Relaxed structures from a DFT study of W substituting for Ru at the coincidence interface of RuAl(110) with O-terminated α-quartz SiO2(0001)

They can include metastable forms and reference structures, such as a clean host or a free molecule. Learned potentials proposed many of the starting structures, and made any amorphous part.

A periodic cell (Al66O72Ru65Si30W), relaxed in r2SCAN with the first 38 atoms held:
234
Lattice="0 8.4365 0 -14.9137 0 0 -0.4803 -0.4658 24.4985" pbc="T T T"
Si -7.204 1.386 21.048
Si -12.244 1.448 21.085
Si -4.684 5.603 21.059
Si -9.737 5.685 21.062
Si -2.287 1.564 21.209
Si -14.626 5.866 21.15
O -5.94 1.934 21.897
O -3.353 5.96 21.913
O -13.342 0.714 22.037
O -10.944 1.733 22.004
O -10.786 4.905 22.041
O -5.75 5.009 22.131
O -13.321 6.007 22.081
O -8.534 6.11 22.073
O -8.107 0.61 22.187
O -1.005 1.626 22.215
O -3.445 1.168 22.319
O -0.766 5.387 22.341
Al -2.356 5.418 23.339
Al -5.171 1.172 23.378
Al -14.395 1.254 23.397
Ru -10.044 3.383 23.498
Ru -6.549 3.363 23.513
Al -11.093 0.989 23.643
Al -8.234 5.227 23.639
Al -11.251 5.661 23.627
Ru -9.485 7.542 23.556
Ru -12.856 7.611 23.581
Ru -3.693 7.573 23.608
Al -8.305 1.555 23.715
Ru -0.801 3.388 23.709
Al -14.129 5.356 23.68
Ru -6.838 7.683 23.672
Al -2.236 1.227 23.808
Ru -3.743 3.349 23.796
Al -5.337 5.646 23.759
Ru -0.823 7.485 23.801
Ru -12.723 3.238 23.884
Ru -6.244 1.719 1.102
Ru -12.249 1.817 1.053
Ru -3.24 5.915 1.107
Ru -9.246 5.96 1.138
Ru -0.345 6.015 1.141
Ru -9.266 1.729 1.182
Ru -0.243 1.704 1.197
Ru -3.339 1.765 1.183
Al -7.772 3.844 1.161
Al -4.845 3.872 1.24
Ru -12.218 5.93 1.178
Ru -6.305 5.97 1.176
Al -10.741 8.052 1.162
Al -4.76 8.059 1.198
Al -1.739 3.823 1.287
Al -13.818 3.899 1.32
Al -10.641 3.878 1.312
Al -13.648 8.064 1.26
Al -7.784 8.071 1.26
Al -1.865 8.111 1.277
Al -13.686 1.733 3.329
Al -10.762 1.744 3.314
Al -7.74 1.724 3.289
Al -1.793 1.735 3.294
Al -4.817 1.752 3.306
Ru -12.238 3.847 3.337
Ru -9.227 3.827 3.335
Ru -3.286 3.843 3.297
Ru -6.294 3.863 3.278
Al -10.722 5.944 3.313
Al -13.738 5.962 3.303
Al -7.8 5.971 3.303
Al -4.747 5.952 3.254
Al -1.797 5.965 3.306
Ru -12.208 8.056 3.314
Ru -9.269 8.076 3.317
Ru -6.262 8.059 3.319
Ru -3.311 8.077 3.312
Ru -0.294 8.07 3.3
Ru -0.304 3.845 3.368
Ru -6.279 1.749 5.426
Ru -0.296 1.747 5.421
Ru -3.29 1.753 5.393
Al -10.789 3.835 5.409
Al -7.719 3.854 5.396
Al -4.773 3.862 5.352
Al -1.821 3.86 5.424
Ru -12.251 5.968 5.438
Ru -6.244 5.978 5.367
Ru -3.279 5.982 5.395
Ru -0.311 5.963 5.431
Al -13.755 8.066 5.404
Al -10.708 8.052 5.436
Al -7.788 8.068 5.426
Al -4.777 8.096 5.439
Al -1.783 8.085 5.384
Ru -12.229 1.697 5.481
Ru -9.253 1.745 5.465
Al -13.687 3.843 5.456
Ru -9.259 5.93 5.456
Al -7.676 5.952 7.403
Al -7.74 1.717 7.544
Al -4.74 1.759 7.533
Al -1.808 1.777 7.471
Ru -9.244 3.81 7.525
Ru -6.233 3.851 7.506
Ru -3.341 3.888 7.495
Ru -0.311 3.863 7.509
Al -13.759 5.924 7.53
Al -10.824 5.89 7.48
Al -4.743 6.016 7.455
Ru -6.294 8.102 7.539
Ru -3.217 8.1 7.497
Al -10.754 1.69 7.58
Al -13.748 1.764 7.551
Al -1.802 5.986 7.554
Ru -12.268 8.038 7.584
Ru -0.276 8.078 7.578
Ru -12.179 3.798 7.707
Ru -9.318 7.936 7.762
Al -4.701 -0.175 9.444
Al -1.854 3.994 9.454
Ru -7.814 4.072 9.532
Al -13.949 3.889 9.628
Ru -6.202 6.037 9.575
Ru -9.232 1.701 9.662
Ru -0.384 1.758 9.676
Ru -6.234 1.89 9.727
Al -4.729 3.885 9.662
Ru -12.31 5.9 9.7
W -9.216 6.186 9.706
Ru -13.636 8.082 9.693
Al -1.793 8.059 9.677
Ru -3.144 1.823 9.769
Ru -12.293 1.85 9.85
Ru -10.409 3.978 9.792
Ru -0.31 6.005 9.784
Ru -3.382 6.065 9.763
Ru -11.083 8.166 9.799
Al -7.471 8.234 9.819
Al -7.738 2.587 11.54
Ru -12.272 3.584 11.49
Al -4.877 6.73 11.597
Ru -9.197 7.648 11.577
Al -4.712 1.596 11.71
Al -1.511 2.585 11.726
Al -1.976 5.671 11.732
Al -14.08 1.133 11.799
Al -7.469 5.743 11.793
Al -10.906 5.808 11.76
Al -10.491 1.765 11.898
Al -13.661 6.285 11.93
O -4.774 -0.051 12.626
O -2.279 3.987 12.66
O -7.465 4.182 12.729
O -13.601 4.63 12.844
O -14.494 8.022 12.798
O -9.025 2.377 12.921
O -10.505 0.327 12.993
O -14.961 2.361 12.997
O -6.271 6.543 12.967
O -12.032 6.614 13.008
O -4.54 2.635 13.108
O -1.814 6.635 13.164
Si -3.471 3.604 13.768
Si -0.833 7.675 13.845
Si -5.761 7.843 13.827
Si -14.1 3.483 13.876
Si -8.438 3.557 13.88
Si -11.29 7.731 13.945
O -6.868 0.467 14.336
O -1.703 0.52 14.349
O -4.183 4.938 14.339
O -9.56 4.544 14.472
O -12.936 2.711 14.738
O -12.383 0.133 14.782
O -15.002 4.32 14.927
O -2.714 2.877 14.997
O -10.256 7.014 14.981
O -7.537 2.939 15.059
O -15.042 7.012 15.144
O -4.954 7.309 15.115
Si -12.347 1.495 15.65
Si -7.107 1.48 15.607
Si -2.107 1.508 15.571
Si -4.473 5.85 15.643
Si -9.662 5.673 15.652
Si -14.665 5.616 15.838
O -10.821 1.764 16.141
O -13.094 5.672 16.204
O -8.171 5.882 16.238
O -5.731 1.639 16.418
O -0.775 1.866 16.395
O -8.315 0.946 16.532
O -3.098 6.037 16.456
O -3.191 0.865 16.585
O -5.636 5.223 16.586
O -10.628 5.152 16.837
O -13.239 1.224 16.965
O -0.599 5.446 17.191
Si -9.725 1.297 17.259
Si -7.063 5.419 17.339
Si -4.555 1.131 17.405
Si -12.105 5.405 17.452
Si -14.718 1.383 17.577
Si -2.135 5.543 17.647
O -10.163 -0.062 18.019
O -4.979 -0.258 18.093
O -7.488 4.043 18.076
O -2.591 4.083 18.132
O -15.268 -0.008 18.184
O -9.569 2.501 18.323
O -12.608 4.097 18.253
O -6.982 6.572 18.465
O -12.1 6.67 18.457
O -4.357 2.23 18.577
O -14.675 2.496 18.744
O -2.189 6.611 18.858
Si -8.576 3.477 19.15
Si -6.019 7.633 19.201
Si -11.121 7.748 19.166
Si -3.546 3.441 19.253
Si -13.637 3.558 19.378
Si -1.222 7.788 19.383
O -6.889 0.401 19.809
O -11.985 0.514 19.795
O -4.535 4.566 19.826
O -9.354 4.718 19.817
O -14.51 4.766 19.992
O -2.17 0.459 20.06
O -7.913 2.66 20.36
O -10.302 7.032 20.355
O -5.211 6.981 20.417
O -2.629 2.958 20.5
O -15.121 7.247 20.509
O -12.816 2.867 20.568

A periodic cell (Al66O72Ru65Si30W), relaxed in r2SCAN with the first 38 atoms held:
234
Lattice="0 8.4365 0 -14.9137 0 0 -0.4803 -0.4658 24.4985" pbc="T T T"
Si -7.204 1.386 21.048
Si -12.244 1.448 21.085
Si -4.684 5.603 21.059
Si -9.737 5.685 21.062
Si -2.287 1.564 21.209
Si -14.626 5.866 21.15
O -5.94 1.934 21.897
O -3.353 5.96 21.913
O -13.342 0.714 22.037
O -10.944 1.733 22.004
O -10.786 4.905 22.041
O -5.75 5.009 22.131
O -13.321 6.007 22.081
O -8.534 6.11 22.073
O -8.107 0.61 22.187
O -1.005 1.626 22.215
O -3.445 1.168 22.319
O -0.766 5.387 22.341
Al -2.356 5.418 23.339
Al -5.171 1.172 23.378
Al -14.395 1.254 23.397
Ru -10.044 3.383 23.498
Ru -6.549 3.363 23.513
Al -11.093 0.989 23.643
Al -8.234 5.227 23.639
Al -11.251 5.661 23.627
Ru -9.485 7.542 23.556
Ru -12.856 7.611 23.581
Ru -3.693 7.573 23.608
Al -8.305 1.555 23.715
Ru -0.801 3.388 23.709
Al -14.129 5.356 23.68
Ru -6.838 7.683 23.672
Al -2.236 1.227 23.808
Ru -3.743 3.349 23.796
Al -5.337 5.646 23.759
Ru -0.823 7.485 23.801
Ru -12.723 3.238 23.884
Ru -6.243 1.719 1.101
Ru -12.247 1.817 1.054
Ru -3.241 5.912 1.109
Ru -9.245 5.958 1.14
Ru -0.344 6.011 1.144
Ru -9.264 1.728 1.181
Ru -0.244 1.703 1.194
Ru -3.339 1.764 1.181
Al -7.771 3.843 1.163
Al -4.845 3.871 1.245
Ru -12.217 5.925 1.179
Ru -6.304 5.966 1.179
Al -10.741 8.05 1.16
Al -4.76 8.056 1.197
Al -1.739 3.822 1.293
Al -13.816 3.897 1.324
Al -10.638 3.876 1.316
Al -13.648 8.062 1.259
Al -7.781 8.068 1.257
Al -1.863 8.107 1.274
Al -13.687 1.73 3.315
Al -10.761 1.741 3.304
Al -7.731 1.721 3.278
Al -4.815 1.747 3.303
Al -1.795 1.731 3.288
Ru -12.23 3.848 3.347
Ru -9.221 3.827 3.348
Ru -3.291 3.84 3.309
Ru -6.294 3.861 3.29
Al -10.721 5.942 3.318
Al -4.753 5.949 3.266
Al -13.727 5.958 3.316
Al -7.794 5.968 3.31
Al -1.798 5.961 3.308
Ru -12.206 8.051 3.31
Ru -9.266 8.069 3.31
Ru -6.262 8.054 3.317
Ru -3.309 8.07 3.304
Ru -0.291 8.064 3.298
Ru -0.302 3.843 3.373
Ru -6.271 1.741 5.424
Ru -3.292 1.749 5.391
Ru -0.298 1.744 5.406
Ru -9.236 1.751 5.434
Al -10.772 3.828 5.439
Al -7.717 3.852 5.433
Al -4.79 3.856 5.384
Al -1.819 3.856 5.435
Ru -6.259 5.965 5.393
Ru -3.281 5.967 5.398
Ru -0.306 5.957 5.429
Al -13.751 8.052 5.398
Al -10.704 8.057 5.421
Al -7.787 8.062 5.414
Al -4.764 8.077 5.419
Al -1.786 8.076 5.373
Ru -12.236 1.699 5.452
Al -13.679 3.845 5.469
Ru -9.257 5.925 5.469
Ru -12.223 5.957 5.467
Al -13.767 1.743 7.503
Al -10.727 1.692 7.481
Al -7.738 1.712 7.528
Al -4.74 1.757 7.525
Al -1.806 1.772 7.463
Ru -3.346 3.875 7.506
Ru -0.303 3.857 7.519
Al -13.761 5.916 7.524
Al -7.72 5.986 7.484
Al -4.754 5.993 7.461
Ru -6.267 8.091 7.499
Ru -3.211 8.086 7.486
Ru -9.207 3.83 7.594
Ru -6.285 3.845 7.587
Al -10.746 5.909 7.569
Al -1.803 5.97 7.555
Ru -12.276 8.022 7.562
Ru -9.313 8.045 7.65
Ru -0.295 8.069 7.567
Ru -12.156 3.744 7.764
Al -4.696 8.216 9.422
Al -1.851 3.989 9.455
Ru -9.279 1.677 9.611
Ru -6.201 5.972 9.597
Ru -9.145 6.059 9.633
Ru -6.204 1.807 9.708
Ru -0.369 1.751 9.662
Al -13.968 3.889 9.673
Ru -7.819 3.917 9.694
Al -4.737 3.857 9.688
Ru -12.325 5.859 9.678
Al -1.802 8.041 9.678
Ru -13.648 8.107 9.676
Ru -11.016 8.105 9.746
Al -7.531 8.114 9.658
Ru -3.14 1.811 9.761
Ru -3.392 6.044 9.763
Ru -0.301 5.999 9.788
W -12.262 1.818 9.896
Ru -10.362 3.892 9.874
Al -7.771 1.884 11.523
Ru -12.183 3.531 11.532
Ru -9.242 7.903 11.468
Al -10.814 5.962 11.613
Al -4.863 6.757 11.611
Al -4.652 1.59 11.713
Al -1.525 2.586 11.717
Al -1.959 5.68 11.73
Al -14.098 1.121 11.838
Al -7.567 5.955 11.766
Al -13.614 6.265 11.919
Al -10.438 1.814 12.058
O -2.277 4.003 12.648
O -4.641 -0.014 12.66
O -13.579 4.608 12.836
O -7.602 4.58 12.828
O -14.496 8.02 12.814
O -8.867 2.394 12.922
O -11.97 6.635 12.941
O -6.273 6.716 12.887
O -14.991 2.368 12.989
O -10.392 0.35 13.116
O -4.549 2.681 13.073
O -1.822 6.643 13.164
Si -3.477 3.631 13.752
Si -8.376 3.661 13.842
Si -5.705 7.927 13.819
Si -14.113 3.478 13.871
Si -0.837 7.674 13.855
Si -11.251 7.707 13.955
O -6.794 0.574 14.306
O -4.186 4.968 14.322
O -1.701 0.524 14.361
O -9.635 4.405 14.55
O -12.977 2.671 14.734
O -12.367 0.098 14.777
O -15.006 4.328 14.917
O -2.73 2.885 14.977
O -7.419 3.044 14.998
O -10.261 6.93 14.978
O -4.969 7.324 15.117
O -15.048 7.01 15.153
Si -12.368 1.463 15.643
Si -2.122 1.522 15.568
Si -7.08 1.58 15.576
Si -4.481 5.866 15.637
Si -9.683 5.589 15.664
Si -14.668 5.614 15.843
O -10.859 1.763 16.153
O -13.098 5.665 16.215
O -8.185 5.832 16.229
O -0.8 1.891 16.407
O -3.101 6.044 16.448
O -8.327 1.039 16.452
O -5.738 1.682 16.452
O -3.209 0.878 16.577
O -5.631 5.231 16.586
O -13.271 1.186 16.949
O -10.635 5.136 16.887
Si -9.723 1.32 17.236
O -0.608 5.438 17.192
Si -7.066 5.41 17.33
Si -4.564 1.139 17.414
Si -12.113 5.411 17.47
Si -14.74 1.377 17.573
Si -2.146 5.541 17.642
O -10.129 -0.047 18.012
O -4.987 -0.258 18.086
O -7.468 4.038 18.091
O -2.607 4.079 18.121
O -0.386 -0.011 18.175
O -9.566 2.513 18.314
O -12.624 4.109 18.275
O -6.995 6.578 18.447
O -12.098 6.695 18.452
O -4.347 2.213 18.606
O -14.673 2.481 18.749
O -2.2 6.6 18.863
Si -8.571 3.478 19.15
Si -6.028 7.628 19.192
Si -11.099 7.762 19.154
Si -3.542 3.438 19.258
Si -13.65 3.552 19.388
Si -1.235 7.78 19.383
O -6.89 0.398 19.811
O -11.964 0.527 19.791
O -4.532 4.558 19.835
O -9.349 4.716 19.822
O -14.529 4.755 20.003
O -2.179 0.448 20.07
O -10.295 7.033 20.348
O -7.919 2.656 20.364
O -5.219 6.972 20.407
O -2.612 2.962 20.5
O -15.121 7.244 20.502
O -12.827 2.867 20.582

A periodic cell (Al66O72Ru65Si30W), relaxed in r2SCAN with the first 38 atoms held:
234
Lattice="0 8.4365 0 -14.9137 0 0 -0.4803 -0.4658 24.4985" pbc="T T T"
Si -7.204 1.386 21.048
Si -12.244 1.448 21.085
Si -4.684 5.603 21.059
Si -9.737 5.685 21.062
Si -2.287 1.564 21.209
Si -14.626 5.866 21.15
O -5.94 1.934 21.897
O -3.353 5.96 21.913
O -13.342 0.714 22.037
O -10.944 1.733 22.004
O -10.786 4.905 22.041
O -5.75 5.009 22.131
O -13.321 6.007 22.081
O -8.534 6.11 22.073
O -8.107 0.61 22.187
O -1.005 1.626 22.215
O -3.445 1.168 22.319
O -0.766 5.387 22.341
Al -2.356 5.418 23.339
Al -5.171 1.172 23.378
Al -14.395 1.254 23.397
Ru -10.044 3.383 23.498
Ru -6.549 3.363 23.513
Al -11.093 0.989 23.643
Al -8.234 5.227 23.639
Al -11.251 5.661 23.627
Ru -9.485 7.542 23.556
Ru -12.856 7.611 23.581
Ru -3.693 7.573 23.608
Al -8.305 1.555 23.715
Ru -0.801 3.388 23.709
Al -14.129 5.356 23.68
Ru -6.838 7.683 23.672
Al -2.236 1.227 23.808
Ru -3.743 3.349 23.796
Al -5.337 5.646 23.759
Ru -0.823 7.485 23.801
Ru -12.723 3.238 23.884
Ru -6.248 1.723 1.1
Ru -12.245 1.822 1.055
Ru -3.243 5.915 1.105
Ru -9.247 5.963 1.14
Ru -0.342 6.015 1.141
Ru -9.267 1.734 1.183
Ru -0.243 1.706 1.193
Ru -3.34 1.769 1.177
Al -7.775 3.847 1.161
Al -4.853 3.874 1.24
Ru -12.218 5.93 1.179
Ru -6.307 5.972 1.176
Al -10.742 8.054 1.157
Al -4.762 8.061 1.193
Al -1.737 3.826 1.287
Al -13.814 3.901 1.323
Al -10.638 3.881 1.314
Al -13.647 8.067 1.256
Al -7.784 8.074 1.254
Al -1.865 8.111 1.27
Al -13.682 1.738 3.316
Al -10.761 1.75 3.317
Al -7.742 1.73 3.288
Al -1.792 1.739 3.283
Al -4.824 1.755 3.289
Ru -3.297 3.847 3.289
Ru -12.225 3.853 3.346
Ru -6.305 3.87 3.287
Al -13.722 5.964 3.315
Al -10.724 5.951 3.32
Al -7.798 5.978 3.308
Al -4.757 5.958 3.26
Al -1.802 5.966 3.299
Ru -12.205 8.062 3.306
Ru -9.267 8.08 3.305
Ru -6.266 8.064 3.31
Ru -3.31 8.079 3.299
Ru -0.294 8.069 3.29
Ru -9.226 3.836 3.351
Ru -0.301 3.849 3.366
Ru -3.304 1.749 5.367
Ru -0.286 1.749 5.402
Ru -6.269 1.758 5.415
Al -7.732 3.862 5.437
Al -4.786 3.868 5.36
Al -1.845 3.859 5.393
Ru -6.262 5.973 5.386
Ru -3.285 5.982 5.39
Ru -0.316 5.959 5.414
Al -13.757 8.055 5.381
Al -10.702 8.069 5.409
Al -7.781 8.08 5.405
Al -4.775 8.085 5.41
Al -1.781 8.084 5.369
Ru -12.239 1.707 5.475
Ru -9.251 1.763 5.46
Al -10.773 3.843 5.458
Al -13.67 3.855 5.46
Ru -9.256 5.944 5.467
Ru -12.222 5.968 5.469
Al -1.826 1.767 7.402
Al -7.728 1.737 7.518
Al -4.735 1.769 7.515
Ru -3.353 3.891 7.484
Ru -0.355 3.86 7.46
Al -13.788 5.928 7.502
Al -7.714 6.007 7.475
Al -4.755 6.012 7.45
Al -1.806 5.996 7.546
Ru -12.264 8.038 7.518
Ru -6.264 8.113 7.497
Ru -3.22 8.096 7.477
Al -10.778 1.745 7.552
Al -13.75 1.778 7.554
Ru -9.199 3.856 7.615
Ru -6.26 3.861 7.558
Al -10.74 5.936 7.576
Ru -9.317 8.076 7.627
Ru -0.267 8.075 7.562
Ru -12.177 3.835 7.734
Al -1.885 4.042 9.437
Al -4.683 8.241 9.42
Al -14.062 3.83 9.505
Ru -9.247 1.709 9.586
Ru -6.18 6.011 9.596
Ru -9.103 6.107 9.609
Al -1.787 8.006 9.643
Al -7.527 8.147 9.65
Ru -13.597 8.176 9.633
Ru -6.188 1.816 9.706
Ru -3.115 1.825 9.735
Ru -0.503 1.762 9.661
Al -4.743 3.866 9.67
Ru -7.721 3.96 9.69
Ru -12.371 5.847 9.688
Ru -10.964 8.126 9.69
Ru -0.291 5.997 9.825
Ru -3.4 6.059 9.766
Ru -10.301 3.937 9.938
Ru -12.343 1.92 10.015
W -12.266 3.948 11.322
Al -7.767 2.004 11.502
Ru -9.179 7.991 11.502
Al -10.763 6.2 11.558
Al -4.859 6.787 11.61
Al -14.151 1.201 11.714
Al -4.639 1.618 11.706
Al -1.41 2.769 11.738
Al -1.948 5.769 11.743
Al -13.63 6.867 11.745
Al -7.593 5.97 11.776
Al -10.422 1.805 11.873
O -4.645 0.019 12.655
O -2.241 4.09 12.683
O -14.526 8.186 12.833
O -8.912 2.447 12.874
O -14.848 2.495 12.94
O -7.636 4.641 12.899
O -6.269 6.739 12.867
O -12.061 6.794 12.857
O -10.515 0.498 13.12
O -4.452 2.679 13.085
O -12.771 4.138 13.155
O -1.854 6.774 13.158
Si -8.428 3.671 13.848
Si -3.44 3.684 13.775
Si -5.718 7.954 13.804
Si -11.275 7.768 13.933
Si -0.873 7.794 13.864
Si -13.928 3.398 13.989
O -6.822 0.583 14.293
O -1.702 0.669 14.346
O -4.202 5.006 14.308
O -9.692 4.371 14.582
O -14.854 4.517 14.686
O -12.381 0 14.895
O -10.245 6.922 14.859
O -7.47 3.029 14.993
O -2.673 3.01 15.036
O -13.149 2.49 15.055
O -4.989 7.357 15.111
O -15.091 7.127 15.165
Si -7.104 1.577 15.573
Si -2.104 1.616 15.602
Si -9.72 5.604 15.635
Si -4.518 5.894 15.627
Si -12.4 1.304 15.837
Si -14.669 5.704 15.778
O -13.132 5.766 16.244
O -8.228 5.85 16.218
O -10.89 1.689 16.256
O -5.751 1.691 16.434
O -0.757 1.912 16.438
O -8.328 1.016 16.471
O -3.156 6.07 16.464
O -3.209 0.951 16.576
O -5.678 5.244 16.551
O -10.68 5.198 16.867
O -13.277 0.981 17.145
O -0.668 5.376 17.06
Si -9.705 1.278 17.29
Si -7.103 5.427 17.311
Si -4.581 1.157 17.406
Si -12.15 5.434 17.48
Si -14.768 1.332 17.64
Si -2.173 5.509 17.606
O -4.991 -0.252 18.066
O -10.099 -0.098 18.053
O -2.637 4.044 18.076
O -7.491 4.052 18.076
O -0.515 -0.029 18.18
O -12.672 4.101 18.231
O -9.554 2.486 18.348
O -7.008 6.593 18.428
O -12.114 6.673 18.515
O -4.389 2.212 18.618
O -14.691 2.45 18.8
O -2.193 6.515 18.874
Si -3.552 3.428 19.246
Si -8.567 3.482 19.157
Si -6.031 7.632 19.178
Si -11.103 7.748 19.185
Si -13.657 3.545 19.388
Si -1.295 7.737 19.412
O -6.889 0.401 19.807
O -11.958 0.528 19.795
O -4.52 4.554 19.84
O -9.356 4.722 19.816
O -14.526 4.758 19.996
O -2.236 0.396 20.112
O -7.901 2.672 20.37
O -10.299 7.041 20.385
O -5.22 6.964 20.386
O -2.592 2.946 20.464
O -15.133 7.241 20.504
O -12.806 2.874 20.569

A periodic cell (Al66O72Ru66Si30), relaxed in r2SCAN with the first 38 atoms held:
234
Lattice="0 8.4365 0 -14.9137 0 0 -0.4803 -0.4658 24.4985" pbc="T T T"
Si -7.204 1.386 21.048
Si -12.244 1.448 21.085
Si -4.684 5.603 21.059
Si -9.737 5.685 21.062
Si -2.287 1.564 21.209
Si -14.626 5.866 21.15
O -5.94 1.934 21.897
O -3.353 5.96 21.913
O -13.342 0.714 22.037
O -10.944 1.733 22.004
O -10.786 4.905 22.041
O -5.75 5.009 22.131
O -13.321 6.007 22.081
O -8.534 6.11 22.073
O -8.107 0.61 22.187
O -1.005 1.626 22.215
O -3.445 1.168 22.319
O -0.766 5.387 22.341
Al -2.356 5.418 23.339
Al -5.171 1.172 23.378
Al -14.395 1.254 23.397
Ru -10.044 3.383 23.498
Ru -6.549 3.363 23.513
Al -11.093 0.989 23.643
Al -8.234 5.227 23.639
Al -11.251 5.661 23.627
Ru -9.485 7.542 23.556
Ru -12.856 7.611 23.581
Ru -3.693 7.573 23.608
Al -8.305 1.555 23.715
Ru -0.801 3.388 23.709
Al -14.129 5.356 23.68
Ru -6.838 7.683 23.672
Al -2.236 1.227 23.808
Ru -3.743 3.349 23.796
Al -5.337 5.646 23.759
Ru -0.823 7.485 23.801
Ru -12.723 3.238 23.884
Ru -6.25 1.72 1.1
Ru -12.252 1.819 1.051
Ru -3.248 5.915 1.111
Ru -9.251 5.962 1.139
Ru -0.349 6.014 1.143
Ru -9.27 1.731 1.182
Ru -0.249 1.704 1.194
Ru -3.343 1.763 1.181
Al -7.778 3.846 1.159
Al -4.851 3.871 1.241
Ru -12.222 5.932 1.178
Ru -6.308 5.97 1.176
Al -10.746 8.053 1.156
Al -4.766 8.059 1.196
Al -1.747 3.824 1.287
Al -13.821 3.9 1.32
Al -10.643 3.88 1.312
Al -13.656 8.064 1.258
Al -7.787 8.072 1.256
Al -1.869 8.108 1.273
Al -13.7 1.736 3.316
Al -10.771 1.749 3.311
Al -7.749 1.726 3.285
Al -1.798 1.736 3.29
Al -4.833 1.751 3.294
Ru -9.233 3.833 3.341
Ru -3.302 3.843 3.3
Ru -12.242 3.851 3.336
Ru -6.308 3.865 3.281
Al -10.736 5.947 3.318
Al -13.736 5.963 3.314
Al -7.804 5.974 3.304
Al -4.766 5.953 3.267
Al -1.811 5.963 3.309
Ru -12.215 8.062 3.306
Ru -9.28 8.075 3.307
Ru -6.273 8.059 3.316
Ru -3.318 8.075 3.307
Ru -0.306 8.065 3.299
Ru -0.316 3.848 3.363
Ru -6.286 1.745 5.418
Ru -3.315 1.745 5.373
Ru -0.3 1.738 5.412
Al -10.788 3.842 5.417
Al -7.729 3.854 5.417
Al -4.81 3.86 5.365
Al -1.835 3.852 5.415
Ru -6.278 5.972 5.39
Ru -3.297 5.972 5.403
Ru -0.328 5.958 5.43
Al -13.767 8.052 5.391
Al -10.723 8.064 5.419
Al -7.803 8.074 5.412
Al -4.784 8.077 5.426
Al -1.799 8.075 5.387
Ru -12.26 1.704 5.461
Ru -9.264 1.758 5.45
Al -13.706 3.852 5.451
Ru -9.266 5.937 5.458
Ru -12.247 5.97 5.461
Al -1.832 1.759 7.409
Al -10.802 1.727 7.525
Al -7.755 1.723 7.524
Al -4.761 1.754 7.518
Ru -3.378 3.881 7.477
Ru -0.344 3.853 7.508
Al -13.807 5.919 7.528
Al -10.762 5.945 7.543
Al -7.744 5.997 7.48
Al -4.781 6.002 7.46
Ru -12.295 8.037 7.542
Ru -6.299 8.1 7.505
Ru -3.236 8.08 7.498
Al -13.766 1.768 7.571
Ru -12.172 3.838 7.65
Ru -9.22 3.842 7.568
Ru -6.301 3.85 7.573
Al -1.812 5.98 7.567
Ru -9.338 8.069 7.649
Ru -0.284 8.065 7.582
Al -1.948 4.006 9.432
Al -4.733 8.214 9.422
Al -13.898 3.788 9.548
Ru -9.32 1.701 9.596
Ru -12.357 5.87 9.615
Ru -6.239 5.979 9.591
Ru -9.184 6.062 9.618
Ru -6.238 1.811 9.713
Ru -3.137 1.767 9.659
Ru -0.552 1.79 9.698
Al -4.764 3.85 9.666
Ru -7.833 3.913 9.674
Al -1.742 7.96 9.677
Ru -13.638 8.134 9.672
Ru -11.035 8.07 9.74
Al -7.593 8.122 9.671
Ru -12.285 1.817 9.836
Ru -10.401 3.921 9.798
Ru -3.428 6.052 9.773
Ru -0.3 5.842 9.977
Ru -12.22 3.837 11.416
Al -7.836 1.892 11.512
Ru -9.332 7.912 11.493
Al -10.897 6.011 11.63
Al -4.934 6.749 11.601
Al -14.169 1.227 11.708
Al -4.658 1.595 11.678
Al -0.818 3.415 11.693
Al -7.633 5.958 11.746
Al -2.038 5.88 11.796
Al -13.688 6.835 11.793
Al -10.523 1.876 11.877
O -4.702 0.001 12.625
O -2.133 4.203 12.704
O -14.545 -0.196 12.838
O -7.636 4.57 12.798
O -8.975 2.429 12.866
O -14.568 2.652 12.928
O -6.341 6.73 12.876
O -12.161 6.776 12.894
O -10.602 0.487 13.049
O -4.295 2.667 13.003
O -1.919 6.907 13.185
O -12.36 4.085 13.357
Si -3.345 3.702 13.732
Si -8.439 3.664 13.805
Si -5.753 7.942 13.793
Si -11.345 7.781 13.917
Si -0.89 7.887 13.877
Si -13.666 3.504 14.05
O -4.196 4.993 14.249
O -6.838 0.587 14.29
O -1.659 0.788 14.351
O -9.659 4.428 14.537
O -14.67 4.659 14.584
O -12.423 0.076 14.865
O -10.302 6.955 14.854
O -7.485 3.027 14.957
O -2.624 3.097 15.054
O -5.001 7.341 15.081
O -15.117 7.204 15.177
O -13.176 2.567 15.251
Si -7.109 1.588 15.566
Si -2.079 1.694 15.622
Si -9.74 5.636 15.611
Si -4.533 5.867 15.577
Si -14.647 5.782 15.755
Si -12.407 1.315 15.892
O -8.258 5.898 16.218
O -10.883 1.661 16.284
O -13.142 5.887 16.306
O -5.755 1.71 16.421
O -3.194 6.047 16.449
O -8.319 1.026 16.481
O -0.753 1.951 16.496
O -5.714 5.225 16.485
O -3.211 1.005 16.552
O -10.701 5.188 16.83
O -0.694 5.352 16.972
O -13.274 0.925 17.19
Si -9.691 1.27 17.31
Si -7.115 5.441 17.282
Si -4.58 1.181 17.392
Si -12.147 5.447 17.492
Si -2.179 5.497 17.567
Si -14.761 1.324 17.667
O -4.98 -0.229 18.058
O -10.07 -0.108 18.078
O -2.627 4.037 18.07
O -7.51 4.069 18.054
O -0.532 -0.033 18.184
O -12.684 4.102 18.215
O -9.551 2.482 18.364
O -6.98 6.597 18.404
O -4.398 2.227 18.614
O -12.068 6.645 18.568
O -14.67 2.427 18.842
O -2.184 6.502 18.841
Si -3.545 3.432 19.241
Si -8.563 3.49 19.153
Si -6.016 7.64 19.167
Si -11.08 7.75 19.209
Si -13.645 3.546 19.393
Si -1.31 7.727 19.409
O -6.886 0.397 19.809
O -11.949 0.53 19.798
O -4.512 4.556 19.841
O -9.357 4.729 19.812
O -14.519 4.759 19.997
O -2.248 0.384 20.121
O -7.884 2.681 20.364
O -5.212 6.964 20.377
O -10.278 7.064 20.42
O -2.588 2.942 20.459
O -15.148 7.235 20.505
O -12.783 2.886 20.574
